We ran r2SCAN on Ru substituting for Au in δ-AuSn [P63/mmc] (1 in 16) and found that its density of states within about 0.4 eV of the Fermi level is 0.348 states/eV per atom. We ran PBEsol on a neutral N interstitial in Fe2GaSi [P4/mmm] (calculated in a cell of 32 atoms) and found that its density of states within about 0.4 eV of the Fermi level is 0.691 states/eV per atom and its largest spin moment on one atom is 0.000 μB. When Sn3Ge7Si2 [C2] is calculated with PBEsol, the density of states within about 0.4 eV of the Fermi level is 0.091 states/eV per atom. When a neutral missing Au atom in Au2Cu3 [R-3m] (calculated in a cell of 35 atoms) is calculated with r²SCAN+SOC, the density of states within about 0.4 eV of the Fermi level is 0.281 states/eV per atom. We ran LDA on a neutral Zr-on-In antisite defect in ZrTiPdIn [P4mm] (calculated in a cell of 32 atoms) and found that its density of states within about 0.4 eV of the Fermi level is 1.095 states/eV per atom. We ran OFR2 on Y2TaPd9 [P4/mmm] and found that its density of states within about 0.4 eV of the Fermi level is 0.200 states/eV per atom. We ran optPBE-vdW on a neutral native Bi interstitial in LaSnBi2 [P4/mmm] (calculated in a cell of 32 atoms) and found that its density of states within about 0.4 eV of the Fermi level is 0.541 states/eV per atom. When YCuMnTe3 [Cmcm] is calculated with r²SCAN+rVV10, the density of states within about 0.4 eV of the Fermi level is 0.090 states/eV per atom, the spin polarisation near the Fermi level is 27.28 % and the largest spin moment on one atom is 4.393 μB. When Ba3SbO6 [R-3] is calculated with PBEsol, the density of states within about 0.4 eV of the Fermi level is 0.803 states/eV per atom. When a neutral missing Ni atom in SrPtNiGa2 [P4/nmm] (calculated in a cell of 30 atoms) is calculated with MS1, the density of states within about 0.4 eV of the Fermi level is 0.490 states/eV per atom. When a neutral missing Sr atom in Sr3RhIn3Sn2 [P31m] (calculated in a cell of 27 atoms) is calculated with r²SCAN+SOC (remark: doubtful: the average over energy may be far from the value at the Fermi level itself, and can even change the other way), the density of states within about 0.4 eV of the Fermi level is 0.543 states/eV per atom. We ran r2SCAN on Ti at the Zr position (site 2 of 2) in Zr2Nb2WC5 [Cm] (1-in-6 replacement) and found that its density of states within about 0.4 eV of the Fermi level is 0.304 states/eV per atom. We ran PBEsol on Li at the Cu position (site 2 of 5) in NiAg2Cu5 [R3m] (5% Li substitution) and found that its density of states within about 0.4 eV of the Fermi level is 0.461 states/eV per atom, its spin polarisation near the Fermi level is -4.62 % and its largest spin moment on one atom is 0.092 μB. We ran r2SCAN on Zn at the Al position (site 1 of 4) in SrLa3Al8 [P3m1] (1-in-24 replacement) and found that its density of states within about 0.4 eV of the Fermi level is 0.562 states/eV per atom. When Hf15B3CN11 [Cm] is calculated with r2SCAN, the density of states within about 0.4 eV of the Fermi level is 0.221 states/eV per atom. We ran r²SCAN+SOC on La3Cu [Pnma] and found that its density of states within about 0.4 eV of the Fermi level is 1.176 states/eV per atom.